Relaxed structures from a DFT study of these cases:
- W on Zn's site with added H near the interface of amorphous HfO2 on amorphous InGaZn4O7
- W on Zn's site near the interface of amorphous HfO2 on amorphous InGaZn4O7

They can include metastable forms and reference structures, such as a clean host or a free molecule. Learned potentials proposed many of the starting structures, and made any amorphous part.

A periodic cell (Ga11Hf40In11O157WZn43, charge +2), relaxed in r2SCAN:
263
Lattice="11 0 0 0 11 0 0 0 26.5684" pbc="T T T"
O 4.386 8.623 0.12
O 2.942 6.484 0.642
O 10.961 7.13 0.55
In 1.548 2.517 0.826
O 6.773 8.971 0.903
O 9.716 9.509 0.88
Zn 0.151 10.805 1.028
Zn 7.331 7.112 1.098
O 6.174 5.545 1.31
Zn 5.915 1.804 1.437
Zn 2.829 8.377 1.393
O 1.322 4.469 1.457
O 1.85 9.977 1.478
O 5.186 10.987 1.525
In 7.985 10.52 1.57
Zn 4.419 6.011 1.919
O 10.911 1.582 1.995
Zn 3.335 0.054 2.125
Zn 10.175 7.948 2.154
O 7.83 1.451 2.282
O 2.661 1.86 2.471
Zn 5.53 9.164 2.477
O 8.965 4.143 2.56
Zn 6.991 4.366 2.63
Ga 9.34 2.375 2.688
O 5.489 3.204 2.68
O 8.436 7.246 2.758
O 4.239 7.811 2.824
Zn 1.484 5.146 3.216
O 3.469 5.41 3.559
O 0.138 6.507 3.608
O 7.041 9.955 3.575
Zn 1 1.842 3.71
In 3.757 3.206 3.737
O 10.25 9.173 3.888
In 9.126 5.679 4.044
O 3.997 10.554 3.987
Zn 5.784 0.212 4.398
O 9.954 1.893 4.447
O 1.743 3.511 4.447
Zn 8.205 8.643 4.352
Ga 3.597 7.081 4.474
O 2.179 8.382 4.538
O 7.213 4.818 4.569
Zn 10.107 10.961 4.618
Ga 0.401 7.95 4.727
O 5.006 2.003 5.046
O 1.248 0.297 5.109
Ga 2.724 10.058 5.138
Zn 6.393 3.296 5.331
O 8.298 7.192 5.619
O 5.001 7.279 5.714
O 10.078 4.943 5.835
Zn 9.522 3.054 6.024
Zn 1.082 4.616 5.956
Zn 6.639 6.106 5.967
O 2.34 6.106 6.127
O 8.909 10.462 6.059
O 6.006 10.815 6.43
O 0.072 7.927 6.536
Ga 1.132 1.279 6.695
O 7.743 2.416 6.705
O 5.414 4.473 6.706
Zn 5.339 8.943 6.739
Zn 4.63 1.272 6.772
O 3.298 9.499 6.847
Ga 7.691 0.515 6.923
O 0.364 2.909 6.911
Zn 4.056 5.743 6.976
Zn 10.142 9.552 7.243
In 9.466 6.522 7.266
Zn 2.018 7.701 7.373
O 2.812 1.093 7.458
O 0.148 0.178 7.822
O 7.621 5.534 7.946
In 6.539 3.671 8.326
O 6.349 8.345 8.359
O 5.208 2.025 8.498
O 3.66 6.992 8.454
Ga 2.684 10.404 8.486
O 9.329 8.38 8.65
Zn 0.403 3.703 8.73
O 10.625 5.5 8.736
O 7.827 0.277 8.751
O 1.517 8.972 8.815
O 2.316 3.939 8.928
Zn 3.288 2.324 9.189
Zn 4.6 8.377 9.447
Zn 5.851 0.554 9.518
Ga 0.303 0.785 9.561
In 6.68 6.455 9.566
O 4.285 10.296 9.552
O 10.43 2.354 9.841
In 7.63 9.335 9.783
O 2.115 0.666 9.941
O 5.255 4.903 9.855
In 3.134 5.526 9.953
In 10.846 8.769 10.067
Zn 8.27 1.47 10.4
O 7.268 3.16 10.375
Ga 10.167 5.755 10.452
O 10.63 10.662 10.789
O 8.361 6.085 10.878
O 5.939 7.945 10.877
O 6.936 0.02 11.068
O 3.941 2.273 11.09
O 0.397 7.037 11.104
Zn 5.46 3.505 11.3
O 8.888 8.818 11.414
In 3.546 0.102 11.522
O 2.433 8.933 11.478
Zn 8.276 4.226 11.662
O 10.3 4.408 11.687
Zn 10.675 2.494 11.811
W 2.206 7.248 11.934
Zn 9.342 10.543 12.245
O 9.005 1.525 12.323
Zn 2.613 2.892 12.385
O 2.056 4.913 12.406
Zn 8.36 7.34 12.528
O 3.88 6.894 12.579
O 4.861 9.855 12.615
Ga 5.337 8.094 12.693
O 0.992 1.868 13.032
Zn 6.511 10.876 12.978
O 5.14 4.052 13.164
Zn 0.265 5.292 13.201
O 3.693 0.958 13.472
O 6.662 7.078 13.476
O 8.152 4.11 13.579
O 1.37 7.153 13.6
O 6.542 1.653 13.848
Zn 3.524 5.073 13.783
O 9.662 6.588 13.816
Zn 0.915 0.069 13.947
Ga 8.278 2.287 13.925
O 10.25 9.977 13.871
Zn 6.466 5.118 13.997
O 7.277 9.64 14.301
O 2.946 3.217 14.395
Zn 10.688 8.141 14.4
Zn 4.096 10.333 14.606
Hf 4.799 2.268 14.704
O 10.805 4.199 14.769
O 4.625 8.342 14.759
O 2.137 9.784 14.799
Hf 1.152 2.775 15.086
O 9.343 1.507 15.208
Hf 9.213 5.294 15.419
Hf 2.625 7.827 15.389
O 3.064 5.861 15.497
Hf 8.822 10.326 15.452
O 7.236 5.908 15.645
Hf 6.575 7.892 15.602
O 1.004 0.957 15.744
O 4.77 0.722 16.044
O 5.067 3.826 16.036
O 0.692 7.753 16.061
O 8.58 8.306 16.091
O 8.171 3.746 16.223
O 7.592 0.435 16.614
O 10.412 9.922 16.622
O 1.855 3.413 16.856
O 5.357 6.6 17.026
Hf 1.415 10.342 16.981
O 2.971 8.841 17.095
O 5.974 9.121 17.102
Hf 3.377 4.762 17.205
O 9.784 6.007 17.165
Hf 8.752 2.087 17.258
Hf 6.585 4.712 17.406
Hf 10.268 7.973 17.542
Hf 5.849 0.11 17.708
O 10.222 3.501 18.093
O 2.001 0.769 18.176
Hf 4.494 7.954 18.219
O 10.167 0.985 18.3
O 7.239 2.868 18.339
O 2.993 6.341 18.422
O 4.88 4.314 18.522
Hf 0.895 2.355 18.566
O 0.617 9.259 18.621
O 7.655 5.83 18.742
O 8.867 8.671 18.928
O 4.663 9.941 18.964
O 7.44 0.299 19.073
O 5.095 1.54 19.239
O 2.289 3.879 19.246
Hf 9.544 5.14 19.217
O 0.198 6.735 19.235
Hf 9.286 10.645 19.624
O 5.62 7.458 19.849
Hf 4.168 3.282 20.122
Hf 1.773 5.697 20.173
Hf 7.663 7.726 20.29
Hf 7.173 2.033 20.358
O 8.618 3.668 20.406
O 0.583 2.046 20.53
Hf 1.118 8.888 20.491
Hf 4.357 0.03 20.588
O 2.398 10.406 20.662
O 10.901 4.694 20.79
O 2.679 7.582 20.77
O 8.949 1.169 20.873
O 8.936 6.42 20.956
O 10.831 10.388 21.041
O 5.879 3.47 21.13
O 3.331 1.743 21.189
O 3.521 4.981 21.27
O 8.308 9.545 21.279
O 6.142 0.571 21.482
Hf 9.968 2.788 21.611
Hf 4.687 7.383 21.709
Hf 1.574 0.843 21.899
O 4.728 9.459 21.871
O 10.946 7.955 22.047
O 6.715 7.983 22.164
O 1.371 5.881 22.366
Hf 10.155 5.932 22.526
O 7.835 2.566 22.687
O 5.731 5.905 22.677
Hf 6.606 10.035 22.704
O 1.633 3.105 22.888
Hf 9.928 9.884 22.893
O 10.808 1.146 23
Hf 6.503 4.088 23.007
O 1.48 9.716 23
Hf 2.845 4.552 23.18
O 10.257 3.963 23.257
O 3.588 7.385 23.4
O 8.246 5.494 23.472
Hf 1.548 7.68 23.455
O 4.583 3.475 23.638
O 8.287 10.895 23.558
O 2.484 0.908 23.761
O 8.86 8.262 23.772
Hf 7.099 7.1 24.113
O 5.706 0.624 24.266
Hf 0.435 2.494 24.542
O 10.952 6.74 24.485
O 6.077 8.923 24.499
Hf 7.735 1.503 24.653
O 2.434 5.699 24.827
O 10.735 9.74 24.807
Hf 4.068 1.865 24.875
O 7.134 3.569 24.995
Zn 9.075 4.178 24.956
Hf 1.828 10.433 25.002
O 9.496 2.114 25.18
O 5.598 6.13 25.273
O 2.114 8.423 25.283
O 2.35 2.969 25.489
Hf 3.905 7.165 25.466
Hf 9.849 8.116 25.656
O 3.639 0.044 25.832
O 10.927 4.146 25.761
O 8.19 7.012 25.914
O 0.83 0.918 26.036
Hf 5.548 10.195 26.067
O 7.27 0.398 26.317
Zn 5.868 4.403 26.273
O 5.028 2.637 26.445
Hf 1.082 5.652 26.403

A periodic cell (Ga11Hf40In11O157WZn43, charge +2, net moment 2 μB), relaxed in r2SCAN:
263
Lattice="11 0 0 0 11 0 0 0 26.5684" pbc="T T T"
O 4.389 8.588 0.137
O 10.969 7.091 0.546
O 2.948 6.453 0.642
In 1.55 2.46 0.843
O 6.783 8.946 0.901
O 9.733 9.467 0.888
Zn 0.182 10.757 1.035
Zn 7.336 7.075 1.075
O 6.171 5.523 1.302
Zn 5.892 1.749 1.429
Zn 2.837 8.337 1.415
O 1.325 4.427 1.458
O 1.834 9.911 1.605
In 8.001 10.492 1.56
O 5.146 10.934 1.58
Zn 4.418 5.98 1.932
O 10.893 1.544 1.99
Zn 10.193 7.897 2.165
O 7.811 1.409 2.295
Zn 3.317 10.976 2.264
O 2.643 1.798 2.502
Zn 5.547 9.094 2.47
O 5.426 3.192 2.603
O 8.913 4.103 2.604
Ga 9.323 2.34 2.691
Zn 6.939 4.329 2.651
O 8.442 7.195 2.743
O 4.237 7.775 2.852
Zn 1.479 5.124 3.209
O 3.462 5.375 3.574
O 7.043 9.915 3.581
Zn 0.983 1.788 3.722
In 3.744 3.174 3.733
O 0.115 6.456 3.665
O 10.226 9.11 3.958
In 9.074 5.633 4.079
O 3.95 10.527 4.158
Zn 8.166 8.542 4.292
Zn 5.774 0.183 4.376
O 9.954 1.863 4.44
O 1.719 3.467 4.434
Ga 3.634 7.013 4.532
O 7.116 4.848 4.585
O 2.184 8.286 4.618
Zn 10.096 10.927 4.606
Ga 0.395 7.898 4.786
O 5.035 2.008 5.029
O 1.213 0.232 5.146
Ga 2.666 9.96 5.268
Zn 6.361 3.332 5.413
O 8.284 7.159 5.631
O 5.015 7.365 5.71
Zn 1.025 4.561 5.895
O 10.052 4.88 5.867
Zn 9.534 2.975 6.045
Zn 6.519 6.111 6.025
O 2.364 5.957 6.178
O 9.001 10.618 6.168
O 5.994 10.797 6.417
O 0.143 7.907 6.642
Ga 1.184 1.203 6.726
Zn 4.637 1.276 6.75
O 7.735 2.43 6.731
Zn 5.456 8.931 6.698
O 5.387 4.51 6.829
Ga 7.648 0.537 6.958
O 0.366 2.806 6.96
O 2.964 9.366 7.063
Zn 10.116 9.521 7.219
In 9.457 6.486 7.273
Zn 3.71 5.22 7.378
Zn 2.076 7.539 7.375
O 2.867 1.085 7.484
O 7.659 5.515 7.985
O 0.484 10.92 7.961
In 6.626 3.656 8.364
O 6.231 8.31 8.372
O 5.223 2.068 8.465
O 9.152 8.385 8.568
Ga 2.542 10.401 8.626
Zn 0.601 3.848 8.661
O 10.755 5.617 8.743
O 3.418 6.844 8.741
O 7.677 0.282 8.776
O 2.562 4.106 8.805
Zn 3.317 2.351 9.154
Zn 5.739 0.585 9.523
Zn 4.505 8.313 9.476
Ga 0.302 0.914 9.573
In 6.722 6.483 9.578
O 4.213 10.267 9.612
O 1.659 8.934 9.733
O 10.685 2.582 9.832
In 7.438 9.389 9.844
O 2.091 0.771 9.996
O 5.331 4.951 10.026
In 10.497 8.895 10.026
In 3.284 5.432 10.33
O 7.366 3.171 10.4
Ga 10.221 5.845 10.444
Zn 8.228 1.395 10.457
O 10.118 10.896 10.463
O 8.416 6.135 10.872
O 6.01 8.014 10.885
O 4.015 2.315 11.042
O 6.807 0.102 11.116
O 0.283 7.253 11.19
Zn 5.595 3.445 11.36
O 8.802 8.916 11.44
In 3.579 0.218 11.537
O 3.551 7.435 11.616
Zn 8.391 4.281 11.659
O 10.449 4.573 11.733
W 1.872 8.283 11.689
Zn 10.727 2.64 11.809
O 2.36 4.837 12.139
O 1.768 9.965 12.244
O 9.053 1.631 12.321
Zn 9.364 10.643 12.269
Zn 2.685 2.803 12.427
Zn 8.287 7.394 12.529
Ga 5.167 8.089 12.625
O 4.784 9.895 12.649
Zn 6.471 10.884 13.018
O 0.995 1.948 13.054
Zn 0.525 5.579 13.088
O 5.158 4.085 13.172
O 6.538 7.068 13.401
O 3.722 1.077 13.472
O 1.563 7.433 13.455
O 8.21 4.164 13.572
O 6.567 1.699 13.849
Zn 3.521 5.085 13.754
O 9.638 6.706 13.79
Zn 0.972 0.101 13.934
Ga 8.303 2.336 13.924
O 10.249 10.044 13.856
Zn 6.5 5.133 13.997
Zn 10.743 8.203 14.308
O 7.265 9.629 14.28
O 2.95 3.282 14.423
O 10.977 4.426 14.645
O 4.529 8.24 14.589
Zn 4.066 10.38 14.603
Hf 4.831 2.319 14.716
O 2.171 9.885 14.972
Hf 1.141 2.852 15.077
O 9.371 1.566 15.204
Hf 9.285 5.348 15.353
O 3.055 5.87 15.44
Hf 2.578 7.834 15.366
Hf 8.821 10.327 15.441
Hf 6.558 7.904 15.526
O 7.286 5.957 15.608
O 0.986 1.034 15.76
O 4.786 0.751 16.02
O 5.106 3.879 16.019
O 0.642 7.692 15.981
O 8.528 8.354 16.115
O 8.237 3.8 16.199
O 7.606 0.459 16.58
O 10.434 9.916 16.563
O 1.863 3.469 16.857
O 5.356 6.609 16.977
O 5.883 9.15 16.973
Hf 1.424 10.401 16.983
O 9.785 6.026 17.149
O 2.933 8.813 17.126
Hf 8.788 2.118 17.23
Hf 3.409 4.789 17.176
Hf 6.624 4.741 17.377
Hf 10.258 7.994 17.504
Hf 5.866 0.123 17.68
O 10.243 3.517 18.073
O 2.059 0.816 18.174
Hf 4.495 7.965 18.181
O 10.194 0.987 18.27
O 7.255 2.88 18.296
O 3.006 6.338 18.399
Hf 0.923 2.379 18.549
O 4.905 4.32 18.499
O 0.568 9.303 18.605
O 7.663 5.846 18.734
O 8.859 8.672 18.908
O 4.712 9.938 18.941
O 7.462 0.293 19.038
O 5.115 1.541 19.211
Hf 9.554 5.154 19.201
O 0.223 6.767 19.228
O 2.304 3.878 19.255
Hf 9.313 10.641 19.597
O 5.627 7.469 19.824
Hf 4.186 3.284 20.096
Hf 1.786 5.699 20.159
Hf 7.184 2.026 20.321
Hf 7.669 7.733 20.283
O 8.629 3.662 20.377
O 0.593 2.049 20.517
Hf 1.112 8.868 20.457
Hf 4.363 0.021 20.561
O 2.402 10.392 20.614
O 2.686 7.583 20.749
O 8.958 1.161 20.846
O 10.91 4.7 20.768
O 8.945 6.422 20.944
O 10.845 10.382 21.032
O 5.893 3.454 21.114
O 3.341 1.734 21.162
O 3.555 5.005 21.239
O 8.327 9.54 21.268
O 6.151 0.56 21.451
Hf 9.972 2.779 21.594
Hf 4.694 7.372 21.684
Hf 1.581 0.824 21.862
O 4.715 9.457 21.86
O 10.951 7.953 22.034
O 6.711 7.994 22.157
O 1.383 5.88 22.345
Hf 10.166 5.923 22.512
O 5.757 5.894 22.648
O 7.853 2.553 22.676
Hf 6.583 10.046 22.709
O 1.674 3.133 22.904
Hf 9.913 9.866 22.868
O 10.824 1.145 22.974
Hf 6.522 4.073 22.994
O 1.524 9.701 22.969
O 10.277 3.951 23.236
Hf 2.886 4.58 23.155
O 3.593 7.324 23.38
Hf 1.557 7.676 23.435
O 8.258 5.479 23.459
O 4.601 3.465 23.631
O 8.285 10.876 23.557
O 2.466 0.917 23.741
O 8.864 8.238 23.758
Hf 7.102 7.086 24.092
O 5.714 0.591 24.235
Hf 0.468 2.472 24.526
O 10.968 6.722 24.469
O 6.061 8.901 24.505
Hf 7.74 1.489 24.656
O 2.45 5.664 24.834
O 10.752 9.7 24.773
Hf 4.07 1.849 24.854
Zn 9.095 4.152 24.931
O 7.155 3.555 24.985
Hf 1.835 10.416 24.961
O 9.514 2.081 25.154
O 5.604 6.104 25.254
O 2.139 8.411 25.262
O 2.363 2.918 25.526
Hf 3.91 7.138 25.462
Hf 9.864 8.085 25.641
O 10.939 4.115 25.746
O 3.645 0.009 25.799
O 8.197 6.997 25.897
O 0.838 0.865 26.035
Hf 5.537 10.162 26.074
O 7.248 0.384 26.325
Zn 5.881 4.374 26.268
O 5.065 2.587 26.408
Hf 1.095 5.61 26.403

A periodic cell (Ga11Hf40In11O157WZn43, charge +3, net moment 1 μB), relaxed in r2SCAN:
263
Lattice="11 0 0 0 11 0 0 0 26.5684" pbc="T T T"
O 4.413 8.64 0.12
O 10.986 7.129 0.55
O 2.969 6.487 0.648
In 1.527 2.518 0.845
O 6.814 8.977 0.867
O 9.732 9.503 0.868
Zn 0.161 10.801 1.014
Zn 7.339 7.104 1.069
O 6.182 5.54 1.295
Zn 5.913 1.807 1.446
Zn 2.833 8.382 1.351
O 1.351 4.475 1.477
O 1.864 9.98 1.454
O 5.19 10.99 1.52
In 8.009 10.526 1.558
Zn 4.42 5.964 1.908
O 10.898 1.568 1.994
Zn 3.34 0.047 2.129
Zn 10.174 7.934 2.142
O 7.81 1.448 2.288
Zn 5.564 9.164 2.414
O 2.642 1.839 2.487
O 8.955 4.126 2.535
Zn 6.982 4.348 2.604
Ga 9.329 2.362 2.679
O 5.445 3.226 2.662
O 8.432 7.23 2.74
O 4.284 7.815 2.763
Zn 1.479 5.139 3.245
O 3.46 5.431 3.589
O 0.115 6.475 3.609
O 7.046 9.943 3.558
Zn 0.985 1.815 3.718
In 3.729 3.194 3.739
O 10.248 9.142 3.874
In 9.107 5.654 4.019
O 3.971 10.515 3.991
Zn 8.191 8.611 4.325
Zn 5.764 0.16 4.389
O 9.935 1.86 4.435
Ga 3.663 7.142 4.381
O 1.725 3.489 4.458
O 7.196 4.784 4.548
O 2.177 8.323 4.543
Zn 10.083 10.927 4.593
Ga 0.387 7.912 4.721
O 4.985 1.965 5.02
O 1.213 0.248 5.115
Ga 2.695 10.018 5.137
Zn 6.358 3.267 5.289
O 8.255 7.166 5.6
O 4.961 7.253 5.717
O 10.02 4.892 5.818
Zn 6.614 6.074 5.936
Zn 9.466 3.011 5.995
Zn 1.009 4.539 5.98
O 8.891 10.439 6.044
O 2.207 6.006 6.272
O 5.975 10.778 6.432
O 0.01 7.895 6.518
Ga 1.073 1.215 6.706
Zn 4.582 1.233 6.734
O 7.699 2.376 6.691
O 5.389 4.468 6.671
Zn 5.294 8.91 6.791
O 3.281 9.441 6.833
Ga 7.663 0.476 6.901
O 0.292 2.84 6.912
Zn 3.998 5.719 6.871
In 9.431 6.479 7.23
Zn 10.092 9.51 7.233
O 2.768 1.033 7.447
Zn 1.932 7.602 7.4
O 0.109 0.119 7.853
O 7.608 5.489 7.933
In 6.526 3.631 8.273
O 5.162 2.012 8.448
O 6.282 8.292 8.388
Ga 2.677 10.328 8.447
O 3.639 6.901 8.481
O 9.277 8.334 8.65
O 7.813 0.226 8.737
Zn 0.288 3.619 8.728
O 10.596 5.454 8.706
O 1.463 8.929 8.762
O 2.197 3.774 9.011
Zn 3.258 2.21 9.174
Zn 5.866 0.542 9.42
In 6.641 6.431 9.519
O 4.322 10.264 9.462
Ga 0.324 0.685 9.595
Zn 4.458 8.302 9.584
O 5.274 4.827 9.828
In 3.199 5.35 9.813
In 7.553 9.292 9.789
O 10.398 2.23 9.852
O 2.146 0.559 9.958
In 10.809 8.718 10.031
O 7.254 3.101 10.317
Zn 8.261 1.424 10.364
Ga 10.109 5.733 10.403
O 8.324 6.069 10.868
O 5.911 7.867 10.9
O 10.762 10.563 10.886
O 2.801 8.421 11.029
O 6.844 10.993 11.049
O 3.96 2.205 11.067
O 0.369 6.999 11.09
Zn 5.476 3.442 11.292
In 3.692 0.009 11.426
O 8.838 8.812 11.407
Zn 8.214 4.188 11.603
O 10.259 4.336 11.589
Zn 10.674 2.43 11.8
W 2.099 7.117 12.041
Zn 9.342 10.521 12.213
O 8.986 1.484 12.273
Zn 2.715 2.434 12.524
Zn 8.272 7.333 12.511
O 1.812 5.3 12.574
O 3.856 6.703 12.62
O 4.808 9.764 12.639
Ga 5.229 7.979 12.673
Zn 6.485 10.808 12.97
O 0.93 1.925 13.135
O 5.173 4.014 13.133
Zn 10.937 5.237 13.166
O 3.737 0.936 13.439
O 8.154 4.091 13.517
O 6.6 7.059 13.509
O 1.52 7.99 13.5
O 6.543 1.614 13.825
Zn 3.603 5.085 13.821
O 9.663 6.637 13.78
Ga 8.272 2.277 13.86
O 10.192 10.052 13.881
Zn 6.505 5.069 14.032
Zn 0.785 0.171 14.15
O 2.963 3.261 14.329
O 7.224 9.626 14.343
Zn 10.602 8.225 14.42
Hf 4.854 2.291 14.703
Zn 4.081 10.371 14.679
O 4.538 8.387 14.824
O 10.768 4.337 14.868
O 2.111 10.033 15.097
O 9.295 1.51 15.166
Hf 1.167 2.966 15.155
O 3.002 5.974 15.455
Hf 2.546 7.956 15.491
Hf 8.784 10.313 15.47
Hf 9.249 5.52 15.592
Hf 6.527 7.902 15.594
O 7.238 5.935 15.677
O 0.891 1.202 15.895
O 5.138 3.895 15.939
O 4.815 0.773 16.05
O 0.598 7.602 15.989
O 8.626 8.232 16.023
O 8.297 3.866 16.257
O 10.456 9.913 16.54
O 7.638 0.448 16.65
O 1.933 3.596 16.872
O 5.271 6.593 17.005
O 5.987 9.131 17.104
Hf 1.391 10.559 17.104
Hf 8.842 2.13 17.199
Hf 3.463 4.929 17.174
O 2.835 8.881 17.252
Hf 6.612 4.676 17.409
O 9.823 6.084 17.387
Hf 10.347 8.064 17.609
Hf 5.9 0.147 17.743
O 10.247 3.54 18.108
O 2.124 0.961 18.233
Hf 4.5 8.007 18.241
O 10.226 1.012 18.258
O 7.276 2.823 18.279
O 4.892 4.268 18.476
O 3.035 6.391 18.459
Hf 0.944 2.492 18.613
O 0.446 9.543 18.697
O 7.584 5.792 18.758
O 8.841 8.699 18.872
O 4.682 9.979 18.952
O 7.467 0.242 19.103
O 5.144 1.552 19.254
O 2.297 3.934 19.329
Hf 9.448 5.109 19.289
O 0.424 7.074 19.347
Hf 9.384 10.654 19.604
O 5.642 7.513 19.842
Hf 4.187 3.299 20.124
Hf 1.822 5.766 20.214
Hf 7.183 1.991 20.34
Hf 7.678 7.804 20.302
O 8.603 3.653 20.403
O 0.589 2.084 20.55
Hf 1.111 8.858 20.483
Hf 4.359 0.037 20.593
O 2.409 10.42 20.618
O 10.908 4.788 20.748
O 8.985 1.172 20.839
O 2.742 7.641 20.806
O 8.963 6.475 20.922
O 5.91 3.467 21.113
O 10.872 10.407 21.092
O 3.349 1.757 21.194
O 3.605 5.065 21.254
O 8.369 9.552 21.27
O 6.153 0.587 21.493
Hf 9.965 2.777 21.646
Hf 4.712 7.395 21.711
Hf 1.587 0.83 21.88
O 4.732 9.482 21.884
O 10.97 7.994 22.081
O 6.731 8.023 22.168
O 1.41 5.922 22.359
Hf 10.186 5.971 22.529
O 7.891 2.567 22.675
O 5.784 5.917 22.673
Hf 6.592 10.071 22.74
O 1.714 3.199 22.92
Hf 9.925 9.889 22.896
O 10.827 1.199 22.978
Hf 6.55 4.093 22.983
O 1.583 9.737 23.009
O 10.31 3.997 23.24
Hf 2.931 4.631 23.176
O 8.286 5.508 23.435
O 3.623 7.352 23.408
Hf 1.586 7.715 23.467
O 4.636 3.492 23.637
O 8.301 10.905 23.56
O 2.425 0.98 23.783
O 8.881 8.259 23.769
Hf 7.125 7.101 24.101
O 5.735 0.61 24.248
Hf 0.522 2.504 24.526
O 10.986 6.744 24.482
O 6.087 8.916 24.505
Hf 7.776 1.522 24.667
O 2.473 5.701 24.849
O 10.772 9.727 24.788
Hf 4.081 1.892 24.87
Zn 9.135 4.178 24.942
O 7.189 3.589 24.973
Hf 1.854 10.446 25.011
O 9.548 2.123 25.147
O 5.629 6.133 25.267
O 2.151 8.429 25.295
Hf 3.943 7.171 25.474
O 2.405 2.964 25.551
Hf 9.874 8.109 25.651
O 3.67 0.054 25.797
O 10.981 4.134 25.763
O 8.223 6.992 25.9
O 0.844 0.921 26.041
Hf 5.575 10.21 26.053
Zn 5.911 4.403 26.247
O 7.3 0.409 26.312
O 5.101 2.623 26.414
Hf 1.116 5.649 26.414
